crystal, symmetry, system, theory, remark, result, measured
Ru3Au5, P3m1, -, r²SCAN, -, mass density 16.66 g/cm3; decomposition energy (negative if stable) 106 meV/atom; cohesive energy per atom 4.39 eV/atom; density of states at the Fermi level 0.44 per eV per atom, -
rhombohedral Al₂RuVO₆, #155, -, r2SCAN+U, the magnetic order is undecided, magnetization M 0.10 μB per atom, -
Sr2RuO5, P212121, -, r²SCAN, -, atomic volume 13.6 Å³/atom, -
NbMo2GaB4, Pmmm, -, r²SCAN, -, mass density 7.97 g/cm3; cohesive energy per atom 6.16 eV/atom; density of states at the Fermi level 0.28 per eV per atom, -
orthorhombic Sc₂VN₃, #71, -, PBEsol, -, ΔE_f -1.74 eV/atom, -
cubic FeRhGa₂, #225, -, PBEsol, -, incompressibility 210 GPa, -
Ca2CrH6, Fm-3m, -, r²SCAN, -, largest atom-resolved magnetic moment 1.40 μB; magnetization 0.25 T; magnitude of the spin polarization at the Fermi level 100 %; ferromagnetic stabilization energy relative to the lowest competing magnetic order 8 meV per magnetic atom, -
trigonal Tl₂MoO₆, #150, -, r²SCAN, -, atomic volume 13.2 Å³/atom, -
wurtzite magnesium telluride, -, "gap: G0W0, wavelength: 589, thickness: 500", "r2SCAN+rVV10 with independent particles and G0W0's gap, at long wavelengths", -, index of refraction n(λ → ∞) at the independent-particle level 2.17; independent-particle birefringence Δn in the long-wavelength limit 0.014, -
Fe3O4, C2/m, -, r2SCAN+U, -, mass density 5.07 g/cm3; decomposition energy (negative if stable) 9 meV/atom, "Fe3O4 (magnetite, Fd-3m): density 5.1 g/cm³ (296 K)"
tetragonal Y₅B, #87, -, r²SCAN, -, mass density 4.13 g/cm3; decomposition energy (negative if stable) 155 meV/atom; cohesive energy per atom 4.47 eV/atom; density of states at the Fermi level 0.81 per eV per atom, -
monoclinic Zn₃AsON₃, #8, -, HSE06, -, "calculated smallest direct band-gap energy E_g,dir 2.62 eV", -
orthorhombic ZnWSiN₄, #33, -, r²SCAN, -, ΔE_f -0.62 eV/atom, -
monoclinic SrCa₂LaMnFeNb₂O₁₂, #9, -, r2SCANh, -, "calculated smallest direct band-gap energy E_g,dir 1.84 eV; mass density 5.30 g/cm3; decomposition energy (negative if stable) 22 meV/atom", -
monoclinic Ni₃Sc₂O₆, #12, -, r2SCAN+U, -, magnetization M 0.00 μB per atom, -
orthorhombic LaIn₂, #74, -, r²SCAN, -, incompressibility 58 GPa, -